Task: estimate the GGA-PBEsol result for a single Ru adatom on Ta(110) with Mn in a quarter of its top layer (remark: the clean slab's structure differs between functionals; the added element's arrangement is assumed).
Answer: d_min(adatom–Ta) at the saddle point of the lowest-energy hopping path 2.34 Å, transition-state height above the clean surface's topmost atom, for the lowest-barrier hop 1.78 Å, q_Bader at the saddle point of the easiest hop -0.76 e and adatom spin moment magnitude (Hirshfeld) at the lowest-barrier hopping saddle point 0.07 Bohr magnetons